B diffusion along the coincidence interface of W(001) with TiN(001), matched at 8:9 surface cells, rotated by 45°, TiN strained by -0.2% and -0.2% by DFT (PBEsol) (remark: the same calculation in r2SCAN missed its lab check; an idealized interface) → energy difference between substitutional B and the most stable state of B there 1.36 eV, relative energy of interstitial B, referenced to the most stable B state there 0.00 eV
B diffusion along the (21-31) twin boundary in hcp Ru by RPBE (remark: the same calculation in r2SCAN missed its lab check) → energy difference between substitutional B and the most stable state of B there 1.27 eV, relative energy of interstitial B, referenced to the most stable B state there 0.00 eV
grain boundary diffusion of B along the Σ5 (210)[001] symmetric tilt grain boundary in fcc Cu by DFT (PBEsol) (remark: the same calculation in r2SCAN missed its lab check) → energy difference between substitutional B and the most stable state of B there 0.28 eV, relative energy of interstitial B, referenced to the most stable B state there 0.00 eV
B diffusion along the Σ17 (530)[001] symmetric tilt grain boundary in bcc W by RPBE (remark: the same calculation in r2SCAN missed its lab check) → energy difference between substitutional B and the most stable state of B there 1.62 eV, relative energy of interstitial B, referenced to the most stable B state there 0.00 eV